Computed values

Crystal & Case & Theory & Shortest bond distance around Zr at the energetically preferred domain-wall site [Å] & Bader charge on Zr at the lowest-energy domain-wall site [e] & Shortest zirconium bond in the energetically preferred domain [Å] & Bader charge of Zr in its preferred domain [e] \\
\hline
Zr substituting for Al at the 180° domain wall on (11-20) in wurtzite AlN & inversion domain boundary of armchair type, q = +1, areal defect density 1/(107 Å²) & r²SCAN+rVV10 & 2.01 & 2.32 & 2.04 & 2.31 \\
Zr-on-Ti substitution at the (101) wall between head-to-tail 90° domains in tetragonal PbTiO3 & q = 0, defect site (0.5, 0.5, 0.5) in the nonpolar parent cell, 89 Å² of wall per defect & r²SCAN+rVV10 & 2.00 & 2.64 & 1.95 & 2.62 \\